formula	space group	case	functional	remark	harmonic average of the effective mass of holes over crystal directions [m_0]
Sc3In2N5	R-3m	-1.6% biaxial strain in the (0001) plane	PBEsol	doubtful: the differences between the cells may be largely numerical noise or rounding	0.396